Simulation summary

barium bismuth tantalate [Fmm2, #42], gap: HSE06, wavelength: 242, period: 100, width: 30, height: 150; Meep, on r2SCAN with the gap of HSE06; wire-grid extinction ratio (ER) at λ = 242 nm 6.3 dB; pass-axis transmittance of the wire grid at 242 nm 76 %